First-principles data

Within rev-vdW-DF2, lead atom replacing tellurium in a free-standing 2H-MoTe2 monolayer is found to have a thermodynamically stable charge state with the Fermi level at mid-gap of 0.00 e.
Janus 2H WSSe monolayer (no substrate) with substitutional Ti_W was studied in rev-vdW-DF2, where its thermodynamically stable charge state with the Fermi level at mid-gap equals -1 e.
substitutional In on the S site in freestanding 1T-HfS2 monolayer was studied in DFT-HSE06 (remark: a further charge may be stable), where its thermodynamically stable charge state with the Fermi level at mid-gap equals 2 e, its highest stable charge state equals 2 e and its q_min (stable charge states) equals 0.00 e.
Within dielectric-dependent range-separated hybrid r2SCAN, Fe on Zr's site in free-standing monolayer 1T-ZrS2 is found to have a thermodynamically stable charge state with the Fermi level at mid-gap of -1 e, a highest stable charge state of 1 e and a q_min (stable charge states) of -2 e.